Calculated properties

1. amorphous 66.7SnO2–23.3In2O3–10Al2O3 (mol%): r²SCAN (remark: a learned potential made the glass) static dielectric constant 14.8
2. amorphous Si63Mg37 oxynitride with 63% N: r²SCAN (remark: a learned potential made the glass) static dielectric constant 9.17
3. amorphous Sn55Zn45 oxide: r²SCAN (remark: a learned potential made the glass) static dielectric constant 15.3
4. a-As35Sb25S24Se16: r²SCAN (remark: a learned potential made the glass) static dielectric constant 18.4
5. a-Ge34Se50Te16: r²SCAN (remark: a learned potential made the glass) static dielectric constant 13.7
6. amorphous 53.7HfO2–32ZrO2–7.4Ta2O5–6.9Al2O3 (mol%): r²SCAN (remark: a learned potential made the glass) static dielectric constant 18.5
7. amorphous 95Ta2O5–5Al2O3 (mol%): r²SCAN (remark: a learned potential made the glass) static dielectric constant 18.4
8. a-Sb32Ge10Se58: r²SCAN (remark: a learned potential made the glass) static dielectric constant 20.4
9. a-Sb23Ge9Se68: r²SCAN (remark: a learned potential made the glass) static dielectric constant 15.6
10. amorphous Ge36As13Se28Te23: r²SCAN (remark: a learned potential made the glass) static dielectric constant 17.4
11. a-Ge22As13Se55S10: r²SCAN (remark: a learned potential made the glass) static dielectric constant 8.74
12. a-As48In17Se35: r²SCAN (remark: a learned potential made the glass) static dielectric constant 17.1
13. amorphous 73.4SiO2–14.6B2O3–12P2O5 (mol%): r²SCAN (remark: a learned potential made the glass) static dielectric constant 3.87
14. amorphous 32.5Al2O3–37.1SiO2–30.5HfO2 (mol%): r²SCAN (remark: a learned potential made the glass) static dielectric constant 8.90
15. a-Si0.61La0.39O1.313N0.328: r²SCAN (remark: a learned potential made the glass) static dielectric constant 13.9
16. a-C42H39Si19 (ρ = 1.984 g/cm³): r²SCAN (remark: a learned potential made the glass) static dielectric constant 5.76
17. amorphous 37Y2O3–55.1HfO2–8Ta2O5 (mol%): r²SCAN (remark: a learned potential made the glass) static dielectric constant 17.9
18. a-Si0.7Al0.23Ba0.07O0.87N0.63: r²SCAN (remark: a learned potential made the glass) static dielectric constant 7.61
19. amorphous 60Nb2O5–40GeO2 (mol%): r²SCAN (remark: a learned potential made the glass) static dielectric constant 16.0
20. amorphous 73.4ZrO2–26.6Ta2O5 (mol%): r²SCAN (remark: a learned potential made the glass) static dielectric constant 21.1
21. a-Y0.7Al0.11Zr0.1Hf0.09O1.324N0.181: r²SCAN (remark: a learned potential made the glass) static dielectric constant 18.9
22. amorphous 57.4SiO2–36.2BaO–6.4Al2O3 (mol%): r²SCAN (remark: a learned potential made the glass) static dielectric constant 8.78
23. amorphous 67.5TiO2–20.5Ta2O5–12ZrO2 (mol%): r²SCAN (remark: a learned potential made the glass) static dielectric constant 25.3
24. amorphous 73.2SiO2–9.3B2O3–17.5ZnO (mol%): r²SCAN (remark: a learned potential made the glass) static dielectric constant 4.56
25. a-Si41Se59: r²SCAN (remark: a learned potential made the glass) static dielectric constant 6.49
26. amorphous 63.9SiO2–31.4BaO–4.7B2O3 (mol%): r²SCAN (remark: a learned potential made the glass) static dielectric constant 7.66
27. a-Y0.63Sc0.21Zr0.09Hf0.07O1.053N0.351: r²SCAN (remark: a learned potential made the glass) static dielectric constant 20.9
28. a-Ge45As8Se28Te19: r²SCAN (remark: a learned potential made the glass) static dielectric constant 21.0
29. amorphous Al67Ba33 oxide: r²SCAN (remark: a learned potential made the glass) static dielectric constant 10.7
30. amorphous 68.5In2O3–16.7Al2O3–14.8WO3 (mol%): r²SCAN (remark: a learned potential made the glass) static dielectric constant 15.9
31. amorphous 68.1In2O3–31.9SiO2 (mol%): r²SCAN (remark: a learned potential made the glass) static dielectric constant 14.1
32. amorphous 50Al2O3–23.1La2O3–12Y2O3–14.8HfO2 (mol%): r²SCAN (remark: a learned potential made the glass) static dielectric constant 15.9